LDA run on MoNiB2 (space group P2_1/m) finished: density of states N(E) averaged over approximately E_F ± 0.2 eV = 0.262 states/eV per atom
LDA run on LaPtAlSi2 (space group I4mm), (100) surface, 13.0 Å film finished: density of states N(E) averaged over approximately E_F ± 0.2 eV = 0.328 states/eV per atom
r2SCAN+SOC run on Cs2HgBr(001) (space group Cmcm), 7.7-Å-thick slab finished: vacuum work function = 1.9 eV
GGA-PBEsol run on TaPd6Te (space group P4/mmm), Fe_Pd (next to 8 Pd and 4 Ta), 1 of 24 replaced finished: energy of substitution = 0.8 eV